{"formula": "Sc₆WSb₂", "sg": "No. 189", "xc": "r²SCAN", "mean Bader charge (Sc) [e]": 1.36, "mean Bader charge (W) [e]": -3.97, "mean Bader charge (Sb) [e]": -2.09}
{"formula": "InRh4S8", "sg": "F-43m", "xc": "r²SCAN", "mean Bader charge (In) [e]": 1.29, "mean Bader charge (Rh) [e]": 0.63, "mean Bader charge (S) [e]": -0.48}
{"formula": "K(O₂)F₂", "sg": "No. 12", "xc": "r2SCAN+rVV10", "quadrupole coupling size (O) [MHz]": 8.54, "highest NQR line (O) [MHz]": 2.43, "field gradient Vzz (F) [×10²¹ V/m²]": 11.6, "field gradient's asymmetry (F)": 0.08}
{"formula": "V₃Al", "sg": "No. 11", "xc": "r²SCAN", "plasma frequency [eV]": 2.03, "rms Fermi velocity [×10⁵ m/s]": 1.69, "resistivity times mean free path [×10⁻¹⁶ Ω m²]": 22.1, "lowest plasma frequency [eV]": 1.62, "highest plasma frequency [eV]": 2.42, "resistivity times mean free path along best axis [×10⁻¹⁶ Ω m²]": 16.7}
{"formula": "NaPb2MnBr8", "sg": "P2/m", "xc": "r2SCAN+U+rVV10", "volume [Å³ per atom]": 31.6}
{"formula": "Sr2Ag2Sn", "sg": "C2/c", "xc": "r²SCAN", "unscreened plasma energy of free electrons [eV]": 1.64, "least unscreened plasma energy over polarisations [eV]": 1.27, "lowest plasmon [eV]": 9.92, "plasmonic quality −ε1/ε2 at 633 nm": 0.25, "sunlight absorbed by an opaque piece [%]": 42, "daylight through a 10 nm film [%]": 30}
{"formula": "La2Ni3IrSb4", "sg": "P-4m2", "xc": "r²SCAN", "states at the Fermi level [per eV per atom]": 0.51}
{"formula": "WTe₂", "sg": "No. 187", "xc": "r2SCAN+rVV10", "electron density of states mass [m_e]": 1.7, "effective density of conduction states at 300 K [per cm³]": 5.7e+19, "distance to the next conduction band [eV]": 0.00, "hole mass [m_e]": 0.73, "hole density of states mass [m_e]": 1.2, "effective density of valence states at 300 K [per cm³]": 3.3e+19}